Simulation summary

We ran PET-OMat-S (machine-learned potential) on the neutral point defect V_C (site 1 of 2) in Al2Zr5C3 (C2/m, monoclinic) (30-atom cell, from the pure elements) and found that its formation enthalpy is 2.37 eV.
When the neutral point defect V_Ge (site 3 of 7) in Ge7Si3 (R3m, rhombohedral) (30-atom cell, Ge-rich) is calculated with AM05 (remark: doubtful), the formation enthalpy is 2.38 eV.
We ran PBEsol on the neutral point defect H_i in Pd2SrGe2 (I4/mmm, tetragonal) (25-atom cell, from the pure elements) and found that its formation enthalpy is 0.27 eV.
When the neutral point defect P_Sb in AlGaPSb (Cm, monoclinic) (under -1.5% of biaxial strain in the (10-10) plane (on the ordered crystal's own axes), 36-atom cell, from the pure elements) is calculated with LDA (remark: doubtful: it includes the strain energy of another functional's geometry), the formation enthalpy is -0.80 eV.
We ran r2SCAN+rVV10 on the neutral point defect Al_i in AlGa4YN6 (Cm, monoclinic) (36-atom cell, from the pure elements) (remark: doubtful: it includes the strain energy of another functional's geometry) and found that its formation enthalpy is 6.78 eV.
We ran PBE on the neutral point defect V_Si (4-fold site) in NiCo2Si6 (Immm, orthorhombic) (36-atom cell, from the pure elements) and found that its formation enthalpy is 2.10 eV.
We ran PBE on the neutral point defect Li_i in titanium dioxide (TiO2) (Pnma, orthorhombic) (24-atom cell, O-rich) and found that its formation enthalpy is -1.06 eV.
We ran LDA on the neutral point defect Li_i in GeSi4 (Cm, monoclinic) (30-atom cell, Si-rich) (remark: doubtful: it includes the strain energy of another functional's geometry) and found that its formation enthalpy is 0.17 eV.
We ran PBEsol on the neutral point defect Sb_As in In6P3As2Sb (P-4m2, tetragonal) (24-atom cell, from the pure elements) and found that its formation enthalpy is 0.47 eV.
When a neutral Mo-on-Se antisite (site 1 of 4) in WMo3Se8 (P-6m2) (36-atom cell, from the pure elements) is calculated with PBE (remark: doubtful: it includes the strain energy of another functional's geometry), the formation enthalpy is 4.72 eV.
When the neutral point defect V_O in B4 magnesium oxide (36-atom cell, Mg-rich) is calculated with PBE, the formation enthalpy is 0.84 eV.
We ran PBE on a neutral In-on-Al antisite in In2AlPSb2 (P3m1) (24-atom cell, from the pure elements) (remark: doubtful: it includes the strain energy of another functional's geometry) and found that its formation enthalpy is 0.15 eV.
When the neutral point defect V_S in manganese sulfide (MnS) (R-3m, rhombohedral) (28-atom cell, Mn-rich) is calculated with PBE, the formation enthalpy is 1.90 eV.
When a neutral Bi-on-Sb antisite (site 3 of 3) in BiSb7 (R3m) (32-atom cell, Sb-rich) is calculated with PET-MAD-S 1.6 (machine-learned potential), the formation enthalpy is 0.02 eV.
We ran PBEsol on the neutral point defect V_Zr in Zr2Hf2CN3 (R-3m, rhombohedral) (32-atom cell, from the pure elements) (remark: doubtful) and found that its formation enthalpy is 3.69 eV.
When the neutral point defect V_K in KCsO (F-43m, cubic) (48-atom cell, from the pure elements) is calculated with PBEsol (remark: doubtful: it includes the strain energy of another functional's geometry), the formation enthalpy is 0.69 eV.
We ran r2SCAN on a neutral Zn vacancy (site 1 of 2) in AgZn2InSe4 (P1) (32-atom cell, from the pure elements) (remark: doubtful: it includes the strain energy of another functional's geometry) and found that its formation enthalpy is 2.81 eV.
We ran r2SCAN+rVV10 on the neutral point defect V_N (site 3 of 4) in germanium nitride (Ge3N4) (P31c, trigonal) (28-atom cell, Ge-rich) (remark: doubtful: it includes the strain energy of another functional's geometry) and found that its formation enthalpy is 2.80 eV.
When the neutral point defect V_Sb in CuAl2-type chromium diantimonide (24-atom cell, Cr-rich) is calculated with AM05 (remark: doubtful: it includes the strain energy of another functional's geometry), the formation enthalpy is 1.71 eV.
We ran PET-OMat-S (machine-learned potential) on the neutral point defect V_As in Ga3PAsSb (P3m1, trigonal) (24-atom cell, from the pure elements) and found that its formation enthalpy is 2.74 eV.
When the neutral point defect V_Hf (site 2 of 2) in TiHf3C4 (C2/m, monoclinic) (32-atom cell, from the pure elements) is calculated with PET-OMat-S (machine-learned potential), the formation enthalpy is 8.78 eV.
When the neutral point defect V_O (next to 5 Mg and 1 Zn) in ZnMg5O6 (C2/m, monoclinic) (36-atom cell, from the pure elements) is calculated with PBEsol+D3(BJ) (remark: doubtful: it includes the strain energy of another functional's geometry), the formation enthalpy is 6.57 eV.
When a neutral Mg-on-Zn antisite in Mg2CdZnS4 (R3m) (32-atom cell, from the pure elements) is calculated with r2SCAN, the formation enthalpy is -1.44 eV.
We ran LDA on a neutral Ru-on-Cu antisite in RuCuAl4 (R-3m) (24-atom cell, from the pure elements) (remark: doubtful: it includes the strain energy of another functional's geometry) and found that its formation enthalpy is -0.20 eV.